First-principles data

Compound  Space group  Case  Method  Volume [Å3/atom]
HfO6PbSc2  #146  -  vdW-DF3-opt2  13.0
GaSb3Ti2  #115  -  PET-OMAD-S (machine-learned potential)  19.7
IrSb  P63/mmc  +3.6% uniaxial strain along [1-100]  HSE06  19.4
Pd2VW  #65  -  rMS-RPBEl  14.5